PBEsol+DMFT predicts that Ca2RhPt3 (space group R-3m) has a largest persistent d-electron local moment in the paramagnet of 0.067 Bohr magnetons, an instantaneous d-shell moment (maximum over sites) of 1.123 Bohr magnetons and a mass enhancement m*/m of 1.057.
HSE06+D3 predicts that triclinic C20H16Br2 (space group P-1, No. 2) (under biaxial strain of +1.6% in the (001) plane) has a calculated minimum direct band gap of 4.390 eV, a strain energy of 0.026 meV per atom and an average in-plane stress (tensile positive) of 0.270 GPa.
GGA-PBEsol predicts that tetragonal AgNi3Ti8 (space group P4/mmm, No. 123) has a calculated band gap of 0.00 eV.
r²SCAN predicts that tetragonal CuPdHf (space group I4mm, No. 107) has a B0 of 163 GPa.